Computed values

With HSE06, we obtain for a phosphorus-for-germanium substitution (site 2 of 7) in SnGe11 (space group R3) (1/44 substitution) (remark: doubtful) a ΔE_sub of 0.8 eV.

With r²SCAN, we obtain for an arsenic-for-phosphorus substitution in Cr4GeC2P (space group P-6m2) (1/4 substitution) a ΔE_sub of 0.8 eV.

With HSE06, we obtain for a gallium-for-aluminum substitution (site 5 of 5) in ordered AlP0.8Sb0.2 (space group Cm) (1/25 substitution) (remark: doubtful: it includes the strain energy of another functional's geometry) a ΔE_sub of 0.3 eV.

With BEEF-vdW, we obtain for Cs substituting for K in KAg2AlF6 (space group R-3) (1 in 4) (remark: doubtful: it includes the strain energy of another functional's geometry) a ΔE_sub of 0.4 eV.

With r²SCAN, we obtain for a ruthenium-for-rhodium substitution (site 2 of 3) in Sr2MgRh4As3 (space group C222) (1/12 substitution) a ΔE_sub of 0.4 eV.

With SevenNet-0 (machine-learned potential), we obtain for a germanium-for-aluminum substitution in Co3PtAl4 (space group P4/mmm) (1/16 substitution) (remark: doubtful: it relaxed to a cell whose proportions differ from the given one's by over 8%) a ΔE_sub of 1.0 eV.

Calculations on a cobalt-for-silicon substitution in Mn5Si3-type Y5Si3 (1/12 substitution) with OFR2 (remark: doubtful: it includes the strain energy of another functional's geometry) yield a ΔE_sub of 2.4 eV.

With HSE06, we obtain for a bismuth-for-molybdenum substitution (site 2 of 2) in Zn3Mo2O9 (space group P2_1/m) (1/4 substitution) (remark: doubtful: it includes the strain energy of another functional's geometry) a ΔE_sub of 8.6 eV.